Computed values

## CrV3P6O24 in R3
r²SCAN+U results
gap slope with pressure: -4.7 meV/GPa
computed gap slope with log volume: 0.30 eV
computed least direct gap slope with log volume: 0.48 eV
log moment slope with log volume: 0.14
hydrostatic bulk modulus: 63.4 GPa

## α-zinc chloride
r²SCAN+rVV10 results
gap slope with pressure: -38.1 meV/GPa
computed gap slope with log volume: 0.59 eV
computed least direct gap slope with log volume: 0.59 eV
hydrostatic bulk modulus: 15.4 GPa
experiment: ZnCl2 (distorted CdI2 type): bulk modulus 45 GPa (high-pressure phase)

## cubic Ca2Sn in Fm-3m
r2SCAN results
gap slope with pressure: -13.4 meV/GPa
computed gap slope with log volume: 0.45 eV
computed least direct gap slope with log volume: 1.04 eV
hydrostatic bulk modulus: 33.2 GPa

## MnCu2GeTe2S2 in C2
r2SCAN results
gap slope with pressure: 33.4 meV/GPa
computed gap slope with log volume: -2.08 eV
computed least direct gap slope with log volume: -2.08 eV
log moment slope with log volume: 0.11
hydrostatic bulk modulus: 62.5 GPa

## ZrGaLaO5 in C2/c
r2SCAN results
gap slope with pressure: 53.8 meV/GPa
computed gap slope with log volume: -5.87 eV
hydrostatic bulk modulus: 109 GPa

## Fe(C4H4N8)(SCN)2·2H2O in P-1
r²SCAN+rVV10 results
gap slope with pressure: -5.7 meV/GPa
computed gap slope with log volume: 0.09 eV
computed least direct gap slope with log volume: -0.25 eV
hydrostatic bulk modulus: 15.1 GPa

## SrMn4O8 in C2/m
r²SCAN+U results
gap slope with pressure: -29.5 meV/GPa
computed gap slope with log volume: 2.27 eV
computed least direct gap slope with log volume: 0.64 eV
log moment slope with log volume: 0.19
hydrostatic bulk modulus: 77.0 GPa

## MnSrGe in P4/nmm
r2SCAN results
gap slope with pressure: -42.3 meV/GPa
computed gap slope with log volume: 1.94 eV
computed least direct gap slope with log volume: 1.85 eV
log moment slope with log volume: 0.23
hydrostatic bulk modulus: 46.0 GPa

## BiRbSiS4 in P21/c
r²SCAN+rVV10 results
gap slope with pressure: -42.4 meV/GPa
computed gap slope with log volume: 1.00 eV
computed least direct gap slope with log volume: 0.99 eV
hydrostatic bulk modulus: 23.6 GPa

## Mg3Ba2F10 in C2/m
r2SCAN results
gap slope with pressure: 94.8 meV/GPa
computed gap slope with log volume: -7.25 eV
computed least direct gap slope with log volume: -7.53 eV
hydrostatic bulk modulus: 76.5 GPa

## SrTe3S6 in Cmc21
r²SCAN+rVV10 results
gap slope with pressure: -66.5 meV/GPa
computed gap slope with log volume: 1.60 eV
computed least direct gap slope with log volume: 1.10 eV
hydrostatic bulk modulus: 24.1 GPa

## monoclinic ScKRb2F6
r2SCAN results
gap slope with pressure: 146 meV/GPa
computed gap slope with log volume: -5.61 eV
computed least direct gap slope with log volume: -5.64 eV
hydrostatic bulk modulus: 38.3 GPa

## CuGa3As2Se2 in P-4m2
r2SCAN results
gap slope with pressure: 77.2 meV/GPa
computed gap slope with log volume: -5.46 eV
computed least direct gap slope with log volume: -5.46 eV
hydrostatic bulk modulus: 70.7 GPa

## Pt2CaSr7O12 in R32
r2SCAN results
gap slope with pressure: 10.4 meV/GPa
computed gap slope with log volume: -1.12 eV
computed least direct gap slope with log volume: -1.12 eV
hydrostatic bulk modulus: 108 GPa

## RbFeSe2O7 in R-3m
r²SCAN+U results
gap slope with pressure: 1.1 meV/GPa
computed gap slope with log volume: -0.02 eV
computed least direct gap slope with log volume: -0.05 eV
log moment slope with log volume: 0.01
hydrostatic bulk modulus: 22.4 GPa

## Au3SbS3 in R3c
r2SCAN results
gap slope with pressure: -149 meV/GPa
computed gap slope with log volume: 4.71 eV
computed least direct gap slope with log volume: 3.79 eV
hydrostatic bulk modulus: 31.5 GPa

## orthorhombic silicon diphosphide in Pnma
r²SCAN+rVV10 results
gap slope with pressure: -90.0 meV/GPa
computed gap slope with log volume: 2.35 eV
computed least direct gap slope with log volume: 1.45 eV
hydrostatic bulk modulus: 26.1 GPa
experiment: SiP2 (phase not stated): bulk modulus 128.4 GPa (298 K)

## GeO2N in Pm
r²SCAN+rVV10 results
gap slope with pressure: 98.8 meV/GPa
computed gap slope with log volume: -1.47 eV
computed least direct gap slope with log volume: -1.48 eV
hydrostatic bulk modulus: 14.9 GPa

## Li3VO4·6H2O in R3
r2SCAN results
gap slope with pressure: 11.0 meV/GPa
computed gap slope with log volume: -0.48 eV
computed least direct gap slope with log volume: -0.49 eV
hydrostatic bulk modulus: 43.4 GPa

## ScCuTe2 in P3m1
r²SCAN+rVV10 results
gap slope with pressure: -36.5 meV/GPa
computed gap slope with log volume: 2.28 eV
computed least direct gap slope with log volume: 1.04 eV
hydrostatic bulk modulus: 62.4 GPa

## C14H8N2O4 in Pc
r²SCAN+rVV10 results
gap slope with pressure: -215 meV/GPa
computed gap slope with log volume: 2.73 eV
computed least direct gap slope with log volume: 2.35 eV
hydrostatic bulk modulus: 12.7 GPa

## MnCa3N3 in Cmcm
r2SCAN results
gap slope with pressure: 0.6 meV/GPa
computed gap slope with log volume: -0.06 eV
computed least direct gap slope with log volume: 1.19 eV
log moment slope with log volume: 0.65
hydrostatic bulk modulus: 95.3 GPa

## Mg3PtO2(BO3)2 in C2/m
r2SCAN results
gap slope with pressure: 31.4 meV/GPa
computed gap slope with log volume: -4.78 eV
computed least direct gap slope with log volume: -5.62 eV
hydrostatic bulk modulus: 152 GPa

## ZnHgS2 in Pmn21
r2SCAN results
gap slope with pressure: 35.0 meV/GPa
computed gap slope with log volume: -2.33 eV
computed least direct gap slope with log volume: -2.33 eV
hydrostatic bulk modulus: 66.6 GPa